Calculated properties

triclinic GePb<sub>2</sub>Si<sub>2</sub>C<sub>4</sub>Sn (P1, #1) / PBEsol / cell volume per atom 16.0 Å³/atom
rhombohedral TaAg<sub>3</sub>SSe<sub>3</sub> (R3m, #160), -1.5% equibiaxial strain in (0001) / PET-OMat-S (machine-learned potential) / cell volume per atom 29.7 Å³/atom
triclinic SnCdLiNaS<sub>3</sub>Se (P1, #1) / HSE06 / cell volume per atom 25.6 Å³/atom
HfSn3O8 (P2) / MACE-MPA-0 (machine-learned potential) / cell volume per atom 12.4 Å³/atom
rhombohedral In<sub>2</sub>LaRbCl<sub>6</sub> (R3, #146), -0.8% equibiaxial strain in (10-10) / PBEsol / cell volume per atom 34.9 Å³/atom
tetragonal PbTe<sub>3</sub> (P4/mmm, #123) / MS-PBEl / cell volume per atom 33.1 Å³/atom
trigonal Mg<sub>3</sub>Hg<sub>3</sub>S<sub>5</sub>Te (P3m1, #156) / rev-vdW-DF2 / cell volume per atom 25.9 Å³/atom
tetragonal SnIrSr (P4/nmm, #129) / LDA / cell volume per atom 24.1 Å³/atom